{"formula": "Y₈ON₅", "sg": "Cmmm", "xc": "MACE-MPA-0 (machine-learned potential)", "compression modulus [GPa]": 117}
{"formula": "InAl₂P₂As", "sg": "P6₃mc", "xc": "PET-OMat-S (machine-learned potential)", "compression modulus [GPa]": 68}
{"formula": "Ca₄Pd₃PtIn₂", "sg": "P1", "xc": "r²SCAN", "compression modulus [GPa]": 67}
{"formula": "HfTi3Cr2Ir2", "sg": "I4mm", "xc": "PBEsol", "compression modulus [GPa]": 210}
{"formula": "K2NaBP2", "sg": "C2/m", "xc": "r²SCAN", "compression modulus [GPa]": 22}
{"formula": "NbMoWPt₂Si₆", "sg": "Cm", "xc": "PET-OMAD-S (machine-learned potential)", "compression modulus [GPa]": 194}
{"formula": "Mn4Co3Ni", "sg": "P4/mmm", "xc": "MACE-MPA-0 (machine-learned potential)", "compression modulus [GPa]": 170}
{"formula": "Ba₆ZrO₈", "sg": "Fm3̄m", "xc": "rigid-ion Morse (force field)", "compression modulus [GPa]": 58}
{"formula": "Cs₂MgCl₄", "sg": "I4/mmm", "xc": "MACE-MPA-0+D3(BJ) (machine-learned potential)", "compression modulus [GPa]": 22}
{"formula": "Ba₂Sr₂Ir₂O₉", "sg": "P3̄m1", "xc": "MACE-MPA-0 (machine-learned potential)", "compression modulus [GPa]": 75}
{"formula": "TaMo₃Se₈", "sg": "Pm", "xc": "GFN1-xTB (tight binding)", "compression modulus [GPa]": 51}
{"formula": "CdHg3ZnSe5", "sg": "Imm2", "xc": "PBEsol", "compression modulus [GPa]": 54}
{"formula": "TaFeGe", "sg": "P63mc", "xc": "PBEsol", "compression modulus [GPa]": 199}
{"formula": "RaI₄", "sg": "P1̄", "xc": "PET-MAD-S 1.6 (machine-learned potential)", "compression modulus [GPa]": 13}
{"formula": "Pd₃Pt₃Pb₁₄", "sg": "R3m", "xc": "PET-OMAD-S (machine-learned potential)", "compression modulus [GPa]": 67}
{"formula": "Ag₂Fe₂Rh₈Al₃Ga", "sg": "I4/mmm", "xc": "PET-OMat-S (machine-learned potential)", "compression modulus [GPa]": 184}